| Compound | Theory | Remark | Closest Mo-I separation between the central atom and its ligands [angstrom] | Longest center-to-ligand Mo-I distance [angstrom] | IAO atomic charge at the Mo center [e] | net atomic charge of the central molybdenum atom by Bader partitioning [e] | Separation of the two central atoms [angstrom] |
|---|---|---|---|---|---|---|---|
| gaseous [MoI4]2 | PBE0-D3(BJ) | a ground state's spin is unsure | 2.580 | 2.919 | 0.64 | 1.24 | 4.144 |